DFT-PBEsol gives a single Mg adatom on Ru(0001) (unreacted with the surface) (remark: the same calculation in r2SCAN+rVV10 missed its lab check) an adatom adsorption energy vs. free atom, sign chosen so that positive means bound of 2.60 eV. DFT-PBEsol predicts that a lone Bi adatom on the hydroxylated α-Al$_{2}$O$_{3}$(0001) surface at a bridging-OH density of 15.3 nm⁻² (before reaction with the surface) (remark: the same calculation in r2SCAN+rVV10 missed its lab check) has an adatom adsorption energy vs. free atom, sign chosen so that positive means bound of 0.45 eV. r2SCAN+rVV10 predicts that a single Zn adatom on θ-TaN(0001), with a full layer of NH in the places of the next N (unreacted with the surface) (remark: this method missed its lab check; the program warned about an electronic state; the slab's magnetism may be an artefact; an idealized termination) has an adatom adsorption energy vs. free atom, sign chosen so that positive means bound of 0.20 eV. DFT-PBEsol predicts that a single Mn_ad on TiN(111) + 1 ML F (adlayer at the next N lattice positions) (before reaction with the surface) (remark: the same calculation in r2SCAN+rVV10 missed its lab check; an idealized termination) has an adatom adsorption energy vs. free atom, sign chosen so that positive means bound of 0.11 eV. r2SCAN+rVV10 gives the Mg adatom on single-layer 1T-HfS$_{2}$ (before reaction with the surface) (remark: this method missed its lab check) an adatom adsorption energy vs. free atom, sign chosen so that positive means bound of 1.52 eV. rev-vdW-DF2 gives a single ruthenium adatom on the hydrogen-terminated (111) surface of silicon (one hydrogen atom per top-layer atom) (reactive adsorption included) (remark: the same calculation in r2SCAN+rVV10 missed its lab check; an atom lies within the surface; it reacts with the surface, and a lower structure may well be missing) an adatom adsorption energy vs. free atom, sign chosen so that positive means bound of 5.14 eV. HSE06+D3(BJ)//r2SCAN+rVV10 predicts that Pt/InP(110) (single adatom, bare surface) (reactive adsorption included) (remark: the same calculation in r2SCAN+rVV10 missed its lab check; an atom lies within the surface; it reacts with the surface, and a lower structure may well be missing) has an adatom adsorption energy vs. free atom, sign chosen so that positive means bound of 5.21 eV. DFT-PBEsol gives a single Mg adatom on bare tetragonal W2N(001), of the β-Mo2N type (unreacted with the surface) (remark: the same calculation in r2SCAN+rVV10 missed its lab check; the surface is metastable, as it has a lower form) an adatom adsorption energy vs. free atom, sign chosen so that positive means bound of 2.09 eV.